First-principles data

Q: What does HSE06 give for Ge1 Ru5 in P2/m (uniaxial strain ε = -1% along [010])?
A: The lowest zone-centre optic mode frequency (negative when imaginary) is 41.21 cm-1.

Q: What does r2SCAN give for Ag1 Al3 Ni1 Pt1 in P4mm?
A: The lowest zone-centre optic mode frequency (negative when imaginary) is 64.48 cm-1.

Task: estimate the PBEsol result for Ag1 Au1 Rb2 Te2 in P-6m2.
Answer: lowest zone-centre optic mode frequency (negative when imaginary) 31.76 cm-1

Q: What does PBEsol give for Si3 Sn2 in R3m?
A: The lowest zone-centre optic mode frequency (negative when imaginary) is 40.81 cm-1, the κl,avg (300 K) is 34.30 W m-1 K-1, the in-plane (⊥ c) lattice thermal conductivity at 300 K is 38.54 W m-1 K-1, the κph ∥ c at 300 K is 25.83 W m-1 K-1 and the isotropic average of the lattice thermal conductivity tensor at 300 K in the absence of isotopic disorder is 38.41 W m-1 K-1.

Q: What does PBEsol give for RbInSe in Cmcm?
A: The lowest zone-centre optic mode frequency (negative when imaginary) is 41.88 cm-1.

Q: What does PBEsol give for Ag3 Mo2 Ru3 in Amm2?
A: The lowest zone-centre optic mode frequency (negative when imaginary) is 97.06 cm-1, the EPC constant λ is 0.446 and the electron mean free path (EMFP) at 300 K is 3.375 nm.

Task: estimate the PET-OMat-S (machine-learned potential) result for Au2 K1 Sb1 Se4 in I-42m (lattice fixed to that of KAg2SbSe4).
Answer: lowest zone-centre optic mode frequency (negative when imaginary) -40.62 cm-1

Q: What does GFN1-xTB (tight binding) give for C1 Si5 in P3m1 (at a pressure of 2 GPa)?
A: The lowest zone-centre optic mode frequency (negative when imaginary) is 92.12 cm-1.